DFT results

formula & theory & remark & closest H separation at the energetically most favourable adsorption site [angstrom] & adatom z coordinate at its ground-state site, with the clean surface's topmost atom at z = 0 [angstrom] & Bader charge at the most stable site [e] & magnitude of the adatom's Hirshfeld magnetic moment (spin only) at the lowest-energy site [μB] \\
\hline
isolated Hf adatom on NH-terminated TiN(111) (1 ML NH on the sites of the next N layer) & r²SCAN+rVV10 & the adatom is metastable, as it's lower once it enters or rearranges the surface; it has partly or wholly broken a bond of the surface; an idealized termination & 1.91 & 0.24 & 2.21 & 0.00 \\